Sc₄C₂S (R3̄m) was studied in r2SCAN+rVV10 (remark: the magnetic order is undecided), where its largest atomic magnetic moment equals 0.04 Bohr magnetons, its magnetization equals 0.04 T and its modulus of the electron spin polarization P(E_F) equals 42 %.

wurtzite GaN was studied in a fit to the RPA's screening (on r2SCAN's bands), where its screening wave vector equals 1.42 Å⁻¹.